Simulation summary

BaFeF4 (space group #36); PBEsol+U; highest electromechanical coupling k² in the thickness-shear mode 8.6 %; highest e31,f under substrate clamping 0.69 C/m2; maximum energy harvesting figure of merit 3.9 GPa